Formula  Case  Theory  Remark  Spin-up minus spin-down s-electron count in the atomic PAW sphere [electrons]  p spin population ρp inside the atom's PAW sphere [electrons]  Spin-up minus spin-down d occupation in the atom's PAW sphere [electrons]
glassy InGaZnO4  In atom (neighbours O at 2.10, 2.14, 2.15, 2.19 and 2.28 Å; nearest metal Zn at 2.96 Å; 5.27 Å from the defect) at an O vacancy holding one H (charge 0; as H on metal; the missing O was bonded to 3 In and 1 Zn; nearest metals Zn at 1.8 Å, In at 2.2 Å, In at 2.4 Å, In at 2.6 Å and Zn at 3.0 Å)  LAK on r2SCAN geometries  a learned potential made the glass; it may ionize in a larger cell; this form is never the stable one in HSE06  0.003  0.001  0.000
amorphous Ga-Zn oxide (Ga:Zn = 2:1)  Zn atom (neighbours O at 2.01, 2.01, 2.01 and 2.01 Å; nearest metal Zn at 2.72 Å; 6.38 Å from the defect) at an O vacancy holding one H (charge 0; as H on metal; the missing O was bonded to 2 Ga and 1 Zn; nearest metals Ga at 1.8 Å, Ga at 1.9 Å, Zn at 3.3 Å, Ga at 3.3 Å and Ga at 3.3 Å)  LAK on r2SCAN geometries  a learned potential made the glass; the structure isn't a minimum in HSE06; it may ionize in a larger cell; this form is never the stable one in HSE06  0.005  0.002  0.000